reaction C6H6* → cyclo[CCHCHCHCHCH]* + H* on Ru/Si-terminated CsCl-type RuSi(110) / harmonic transition-state theory on RPBE//rev-vdW-DF2 (remark: the barrier may be too low, as DFT didn't follow the whole path) / log10 of the site-normalized backward rate constant in s⁻¹ at unit coverages, 300 °C: 9.0 / log10 of the reaction probability per gas-surface collision at 300 °C: -15.9
AlH2F* dissociation to AlH2* + F* on the CoAl(110) surface exposing both Al and Co / RPBE//rev-vdW-DF2 / energy barrier for the surface reaction from the adsorbed initial state: 1.49 eV / transition-state energy relative to the gas-phase reactant: -1.45 eV